First-principles data

| Crystal | Symmetry | Method | Plasma frequency ω_p [eV] | Square root of the mean-square Fermi velocity [×10⁵ m/s] | ρ·λ [×10⁻¹⁶ Ω m²] | Lowest plasma frequency ω_p [eV] | Maximum Drude plasma frequency [eV] | ρλ along the most favorable axis [×10⁻¹⁶ Ω m²] |
|---|---|---|---|---|---|---|---|---|
| Ca2Cu3ZnAl4 | P-4m2 | r2SCAN meta-GGA | 5.94 | 7.72 | 11.1 | 4.98 | 6.37 | 9.49 |